Simulation summary

amorphous InGaZnO_x (In/Ga/Zn molar ratio 10/1/1), O atom (bonded to 3 In; 2.20 Å from the defect) at an O vacancy (charge +2; the missing O was bonded to 3 In and 1 Zn; nearest metals In at 2.0 Å, Zn at 2.2 Å, In at 2.2 Å, In at 2.9 Å and Zn at 3.1 Å) / HSE06 on r2SCAN geometries (remark: such values missed their lab check; a learned potential made the glass; includes a lasting rearrangement of the glass) / C_Q(¹⁷O) 5.82 MHz
amorphous indium-zinc oxide (2:1 In:Zn), O atom (bonded to 4 In; 2.35 Å from the defect) at an O vacancy (charge 0; the missing O was bonded to 4 In; nearest metals In at 2.0 Å, In at 2.0 Å, In at 2.5 Å, In at 2.6 Å and In at 3.3 Å) / DFT-r2SCAN (remark: such values missed their lab check; a learned potential made the glass; it may ionize in a larger cell; includes a lasting rearrangement of the glass) / C_Q(¹⁷O) 2.36 MHz / EFG asymmetry parameter η 0.64
amorphous gallium-zinc oxide (1:1 Ga:Zn), O atom (bonded to 1 Ga and 3 Zn; 3.63 Å from the defect) at interstitial H (charge +1; as a hydroxyl; nearest metals Ga at 2.3 Å, Ga at 2.3 Å, Zn at 2.4 Å, Ga at 2.7 Å and Zn at 3.0 Å) / LAK on r2SCAN geometries (remark: such values missed their lab check; a learned potential made the glass; includes a lasting rearrangement of the glass) / C_Q(¹⁷O) -1.82 MHz
amorphous indium-gallium oxide (1:2 In:Ga), O atom (bonded to 2 In and 1 Ga at 1.86 to 2.35 Å), defect-free, quenched sample 4 / HSE06 on r2SCAN geometries (remark: such values missed their lab check; a learned potential made the glass) / C_Q(¹⁷O) 4.38 MHz
amorphous InGaZnO_x (In/Ga/Zn molar ratio 1/4/1), O atom (bonded to 3 Ga at 1.85 to 1.98 Å), defect-free, quenched sample 8 / DFT-r2SCAN (remark: such values missed their lab check; a learned potential made the glass) / C_Q(¹⁷O) 6.05 MHz / EFG asymmetry parameter η 0.35
amorphous indium-gallium oxide (1:1 In:Ga), O atom (bonded to 4 Ga; 3.18 Å from the defect) at an O vacancy (charge +2; the missing O was bonded to 1 In and 2 Ga; nearest metals In at 2.4 Å, Ga at 2.9 Å, In at 3.3 Å, Ga at 3.4 Å and Ga at 3.5 Å) / DFT-r2SCAN (remark: such values missed their lab check; a learned potential made the glass; includes a lasting rearrangement of the glass) / C_Q(¹⁷O) -3.81 MHz / EFG asymmetry parameter η 0.25
amorphous In-Ga oxide (In:Ga = 1:5), O atom (bonded to 3 Ga; 3.75 Å from the defect) at interstitial H (charge +1; as a hydroxyl; nearest metals Ga at 2.5 Å, In at 2.6 Å, Ga at 2.6 Å, In at 2.6 Å and Ga at 2.7 Å) / LAK on r2SCAN geometries (remark: such values missed their lab check; a learned potential made the glass) / C_Q(¹⁷O) 4.06 MHz
amorphous indium-gallium oxide (2:1 In:Ga), O atom (bonded to 4 In; 3.81 Å from the defect) at an O vacancy (charge +2; the missing O was bonded to 2 In and 1 Ga; nearest metals Ga at 2.6 Å, In at 2.6 Å, In at 2.8 Å, In at 3.2 Å and In at 3.4 Å) / HSE06 on r2SCAN geometries (remark: such values missed their lab check; a learned potential made the glass; includes a lasting rearrangement of the glass) / C_Q(¹⁷O) -3.19 MHz
amorphous In-Ga-Zn oxide (In:Ga:Zn = 2:1:3), O atom (bonded to 2 In and 2 Zn; 3.37 Å from the defect) at an O vacancy (charge 0; the missing O was bonded to 1 Ga and 2 Zn; nearest metals Ga at 1.4 Å, Zn at 1.5 Å, Zn at 2.1 Å, Zn at 3.1 Å and In at 3.5 Å) / LAK on r2SCAN geometries (remark: such values missed their lab check; a learned potential made the glass) / C_Q(¹⁷O) 1.97 MHz
amorphous indium-zinc oxide (1:2 In:Zn), O atom (bonded to 2 In and 2 Zn at 1.98 to 2.36 Å), defect-free, quenched sample 7 / DFT-r2SCAN (remark: such values missed their lab check; a learned potential made the glass) / C_Q(¹⁷O) 2.86 MHz / EFG asymmetry parameter η 0.37
amorphous In-Ga-Zn oxide (In:Ga:Zn = 2:3:1), O atom (bonded to 1 In and 2 Ga; 3.41 Å from the defect) at an O vacancy holding two H (charge 0; as two H on metals; the missing O was bonded to 1 In and 2 Ga; nearest metals Ga at 1.8 Å, In at 2.2 Å, Ga at 2.4 Å, Ga at 3.4 Å and Ga at 3.8 Å) / HSE06 on r2SCAN geometries (remark: such values missed their lab check; a learned potential made the glass) / C_Q(¹⁷O) 6.20 MHz
amorphous gallium-zinc oxide (5:1 Ga:Zn), O atom (neighbours Ga at 1.81 Å (which has 4 O), Ga at 1.91 Å (3 O), Zn at 1.94 Å (4 O); 3.16 Å from the defect) at an O vacancy (charge 0; the missing O was bonded to 3 Ga; nearest metals Ga at 1.6 Å, Ga at 1.6 Å, Ga at 2.9 Å, Zn at 3.7 Å and Ga at 3.7 Å) / LAK on r2SCAN geometries (remark: such values missed their lab check; a learned potential made the glass) / C_Q(¹⁷O) 4.73 MHz / EFG asymmetry parameter η 0.25
amorphous gallium-zinc oxide (2:1 Ga:Zn), O atom (bonded to 2 Ga and 1 Zn; 2.49 Å from the defect) at interstitial H (charge -1; as a hydroxyl; nearest metals Ga at 2.3 Å, Zn at 2.5 Å, Ga at 2.7 Å, Zn at 2.8 Å and Ga at 2.9 Å) / DFT-r2SCAN (remark: such values missed their lab check; a learned potential made the glass; metals trap two of the electrons) / C_Q(¹⁷O) 6.16 MHz / EFG asymmetry parameter η 0.34
amorphous gallium-zinc oxide (1:2 Ga:Zn), O atom (bonded to 4 Zn at 1.89 to 2.12 Å), defect-free, quenched sample 4 / HSE06 on r2SCAN geometries (remark: such values missed their lab check; a learned potential made the glass; the sign means little, as η is near 1) / C_Q(¹⁷O) 2.19 MHz
a-InGaZnO<sub>4</sub>, O atom (bonded to 1 In, 1 Ga and 2 Zn; 2.97 Å from the defect) at an O vacancy with one H 3.4 Å away (charge -1; as H on metal; the missing O was bonded to 3 In and 1 Ga; the metals nearest to the vacant site are Ga at 1.5 Å, Zn at 1.9 Å, Ga at 2.2 Å, Zn at 3.2 Å and Ga at 3.3 Å) / LAK on r2SCAN geometries (remark: such values missed their lab check; a learned potential made the glass; metals trap two of the electrons, and in HSE06 such forms are almost never as stable as charge +1) / C_Q(¹⁷O) -2.40 MHz
amorphous InGaZnO_x (In/Ga/Zn molar ratio 3/2/1), O atom (bonded to 1 In and 2 Ga; 2.58 Å from the defect) at an O vacancy (charge +2; the missing O was bonded to 3 In and 1 Ga; nearest metals In at 2.3 Å, In at 2.4 Å, Ga at 2.4 Å, In at 2.5 Å and Ga at 3.7 Å) / DFT-r2SCAN (remark: such values missed their lab check; a learned potential made the glass) / C_Q(¹⁷O) 4.67 MHz / EFG asymmetry parameter η 0.82
amorphous indium-gallium oxide (3:1 In:Ga), O atom (bonded to 2 In and 1 Ga; 3.38 Å from the defect) at interstitial H (charge -1; as H on metal; nearest metals Ga at 1.6 Å, In at 2.4 Å, In at 3.1 Å, In at 3.3 Å and Ga at 3.6 Å) / DFT-r2SCAN (remark: such values missed their lab check; a learned potential made the glass; usually not the lowest form at this charge; includes a lasting rearrangement of the glass) / C_Q(¹⁷O) 5.92 MHz / EFG asymmetry parameter η 0.42
amorphous In-Ga-Zn oxide (In:Ga:Zn = 1:2:1), O atom (bonded to 1 In and 2 Ga at 1.81 to 2.30 Å), defect-free, quenched sample 6 / DFT-r2SCAN (remark: such values missed their lab check; a learned potential made the glass) / C_Q(¹⁷O) 5.19 MHz / EFG asymmetry parameter η 0.10
amorphous indium-zinc oxide (1:3 In:Zn), O atom (bonded to 4 Zn; 2.81 Å from the defect) at an O vacancy with one H 2.5 Å away (charge -1; as H on metal; the missing O was bonded to 1 In and 3 Zn; the metals nearest to the vacant site are Zn at 1.5 Å, Zn at 1.7 Å, In at 2.1 Å, Zn at 2.1 Å and Zn at 3.1 Å) / LAK on r2SCAN geometries (remark: such values missed their lab check; a learned potential made the glass; it may ionize in a larger cell; metals trap two of the electrons, and in HSE06 such forms are almost never as stable as charge +1) / C_Q(¹⁷O) 2.49 MHz
amorphous InGaZnO_x (In/Ga/Zn molar ratio 1/3/2), O atom (bonded to 1 In and 2 Zn; 3.24 Å from the defect) at interstitial H (charge +1; as a hydroxyl; nearest metals Zn at 2.4 Å, In at 2.5 Å, Zn at 2.6 Å, Ga at 2.8 Å and Zn at 3.5 Å) / LAK on r2SCAN geometries (remark: such values missed their lab check; a learned potential made the glass; the sign means little, as η is near 1) / C_Q(¹⁷O) -2.59 MHz